Computed values

- C₁₂H₈N₄S (space group C2/c): r2SCAN+rVV10 shifted to the HSE06 gap onset of direct absorption at 1 per μm 3.62 eV, calculated onset above band gap 0.06 eV, onset of direct absorption at 10 per μm 3.65 eV, direct absorption at 589 nm 0.00 per μm, efficiency of an ideal solar cell 0.5 μm thick by direct absorption 0.8 %
- ScVCl6 (space group C2/c): r2SCAN+U+rVV10 shifted to the HSE06 gap onset of direct absorption at 1 per μm 2.99 eV, calculated onset above band gap 0.08 eV, onset of direct absorption at 10 per μm 4.12 eV, direct absorption at 589 nm 0.00 per μm, efficiency of an ideal solar cell 0.5 μm thick by direct absorption 1.5 %
- Ba6Sc2W3O18 (space group R-3m): r2SCAN shifted to the HSE06 gap onset of direct absorption at 1 per μm 4.26 eV, calculated onset above band gap 0.14 eV, onset of direct absorption at 10 per μm 4.76 eV, direct absorption at 589 nm 0.00 per μm, efficiency of an ideal solar cell 0.5 μm thick by direct absorption 0.0 %
- Sr2ZnMoO6 (space group P21/c): r2SCAN shifted to the HSE06 gap onset of direct absorption at 1 per μm 3.87 eV, calculated onset above band gap 0.22 eV, onset of direct absorption at 10 per μm 3.98 eV, direct absorption at 589 nm 0.00 per μm, efficiency of an ideal solar cell 0.5 μm thick by direct absorption 0.1 %
- NaBa₃SbO₆ (space group R-3c): r2SCAN shifted to the HSE06 gap onset of direct absorption at 1 per μm 5.07 eV, calculated onset above band gap 0.38 eV, onset of direct absorption at 10 per μm 5.64 eV, direct absorption at 589 nm 0.00 per μm, efficiency of an ideal solar cell 0.5 μm thick by direct absorption 0.0 %
- NiPa₂O₆ (space group Pnnm): r2SCAN+U shifted to the HSE06 gap onset of direct absorption at 1 per μm 4.59 eV, calculated onset above band gap 0.04 eV, onset of direct absorption at 10 per μm 4.90 eV, direct absorption at 589 nm 0.00 per μm, efficiency of an ideal solar cell 0.5 μm thick by direct absorption 0.0 %
- Ag₂ZrF₈ (space group P-3m1): r2SCAN shifted to the HSE06 gap onset of direct absorption at 1 per μm 2.79 eV, calculated onset above band gap 0.01 eV, onset of direct absorption at 10 per μm 2.79 eV, direct absorption at 589 nm 0.00 per μm, efficiency of an ideal solar cell 0.5 μm thick by direct absorption 7.3 %
- NaNpP₂O₇ (space group C2): r2SCAN shifted to the HSE06 gap onset of direct absorption at 1 per μm 3.50 eV, calculated onset above band gap 0.25 eV, onset of direct absorption at 10 per μm 4.88 eV, direct absorption at 589 nm 0.00 per μm, efficiency of an ideal solar cell 0.5 μm thick by direct absorption 1.3 %
- C₁₀H₁₈CaCl₂N₂O₄ (space group P2₁/c): r2SCAN+rVV10 shifted to the HSE06 gap onset of direct absorption at 1 per μm 6.76 eV, calculated onset above band gap 0.09 eV, onset of direct absorption at 10 per μm 7.11 eV, direct absorption at 589 nm 0.00 per μm, efficiency of an ideal solar cell 0.5 μm thick by direct absorption 0.0 %
- Hf₂ON₂ (space group C2/m): r2SCAN shifted to the HSE06 gap onset of direct absorption at 1 per μm 3.21 eV, calculated onset above band gap 0.35 eV, onset of direct absorption at 10 per μm 3.43 eV, direct absorption at 589 nm 0.00 per μm, efficiency of an ideal solar cell 0.5 μm thick by direct absorption 2.4 %
- C7H4AgNO5 (space group P21/c): r2SCAN+rVV10 shifted to the HSE06 gap onset of direct absorption at 1 per μm 3.22 eV, calculated onset above band gap 0.34 eV, onset of direct absorption at 10 per μm 3.27 eV, direct absorption at 589 nm 0.00 per μm, efficiency of an ideal solar cell 0.5 μm thick by direct absorption 2.4 %
- orthorhombic calcium dichloride (space group Pnnm): r2SCAN+rVV10 shifted to the HSE06 gap onset of direct absorption at 1 per μm 7.40 eV, calculated onset above band gap 0.34 eV, onset of direct absorption at 10 per μm 7.81 eV, direct absorption at 589 nm 0.00 per μm, efficiency of an ideal solar cell 0.5 μm thick by direct absorption 0.0 %
- CdInO(AsO₄) (space group C2/c): r2SCAN shifted to the HSE06 gap onset of direct absorption at 1 per μm 3.53 eV, calculated onset above band gap 0.36 eV, onset of direct absorption at 10 per μm 5.12 eV, direct absorption at 589 nm 0.00 per μm, efficiency of an ideal solar cell 0.5 μm thick by direct absorption 1.0 %
- TlBaSBr (space group R3m): r2SCAN+rVV10 shifted to the HSE06 gap onset of direct absorption at 1 per μm 3.68 eV, calculated onset above band gap 0.25 eV, onset of direct absorption at 10 per μm 3.95 eV, direct absorption at 589 nm 0.00 per μm, efficiency of an ideal solar cell 0.5 μm thick by direct absorption 0.9 %
- Zn₂(TeO₃)F₂ (space group Pnma): r2SCAN shifted to the HSE06 gap onset of direct absorption at 1 per μm 5.41 eV, calculated onset above band gap 0.00 eV, onset of direct absorption at 10 per μm 5.83 eV, direct absorption at 589 nm 0.00 per μm, efficiency of an ideal solar cell 0.5 μm thick by direct absorption 0.0 %
- Rb₃Cu₂CoF₉ (space group Cm): r2SCAN+U shifted to the HSE06 gap onset of direct absorption at 1 per μm 3.67 eV, calculated onset above band gap 0.64 eV, onset of direct absorption at 10 per μm 3.70 eV, direct absorption at 589 nm 0.00 per μm, efficiency of an ideal solar cell 0.5 μm thick by direct absorption 0.5 %
- Li3MnRuO6 (space group C2): r2SCAN+U shifted to the HSE06 gap onset of direct absorption at 1 per μm 3.09 eV, calculated onset above band gap 0.50 eV, onset of direct absorption at 10 per μm 3.18 eV, direct absorption at 589 nm 0.00 per μm, efficiency of an ideal solar cell 0.5 μm thick by direct absorption 3.0 %
- Aurivillius-phase lead bismuth niobate (space group Cmc2₁): r2SCAN shifted to the HSE06 gap onset of direct absorption at 1 per μm 4.17 eV, calculated onset above band gap 0.72 eV, onset of direct absorption at 10 per μm 4.66 eV, direct absorption at 589 nm 0.00 per μm, efficiency of an ideal solar cell 0.5 μm thick by direct absorption 0.0 %
- Th₂(BO₄)(PO₄) (space group P2₁/c): r2SCAN shifted to the HSE06 gap onset of direct absorption at 1 per μm 6.70 eV, calculated onset above band gap 0.04 eV, onset of direct absorption at 10 per μm 6.92 eV, direct absorption at 589 nm 0.00 per μm, efficiency of an ideal solar cell 0.5 μm thick by direct absorption 0.0 %
- Na₂MgSnBr₆ (space group R3): r2SCAN+rVV10 shifted to the HSE06 gap onset of direct absorption at 1 per μm 4.01 eV, calculated onset above band gap 0.13 eV, onset of direct absorption at 10 per μm 4.08 eV, direct absorption at 589 nm 0.00 per μm, efficiency of an ideal solar cell 0.5 μm thick by direct absorption 0.0 %
- LiInThBr₆ (space group P-31c): r2SCAN+rVV10 shifted to the HSE06 gap onset of direct absorption at 1 per μm 3.93 eV, calculated onset above band gap 0.38 eV, onset of direct absorption at 10 per μm 4.16 eV, direct absorption at 589 nm 0.00 per μm, efficiency of an ideal solar cell 0.5 μm thick by direct absorption 0.1 %
- AgCuAsO4 (space group I-4): r2SCAN shifted to the HSE06 gap onset of direct absorption at 1 per μm 2.96 eV, calculated onset above band gap 0.17 eV, onset of direct absorption at 10 per μm 2.97 eV, direct absorption at 589 nm 0.00 per μm, efficiency of an ideal solar cell 0.5 μm thick by direct absorption 4.7 %
- Rb₃SiF₇ (space group P4/mbm): r2SCAN shifted to the HSE06 gap onset of direct absorption at 1 per μm 8.17 eV, calculated onset above band gap 0.12 eV, onset of direct absorption at 10 per μm 10.36 eV, direct absorption at 589 nm 0.00 per μm, efficiency of an ideal solar cell 0.5 μm thick by direct absorption 0.0 %
- CsLiCaCl₄ (space group P2₁/m): r2SCAN+rVV10 shifted to the HSE06 gap onset of direct absorption at 1 per μm 6.65 eV, calculated onset above band gap 0.15 eV, onset of direct absorption at 10 per μm 7.34 eV, direct absorption at 589 nm 0.00 per μm, efficiency of an ideal solar cell 0.5 μm thick by direct absorption 0.0 %